* Fe7As in I4/mmm, No. 139: r²SCAN density 8.04 g/cm³, energy above competing phases 19 meV/atom, cohesive energy 4.46 eV/atom, states at Fermi level 0.53 per eV per atom